Calculated properties

Calculations on B2 RuAl (Pm-3m) with vdW-DF3-opt1 yield a density of states N(E) averaged over approximately EF ± 0.4 eV of 0.775 states/eV per atom.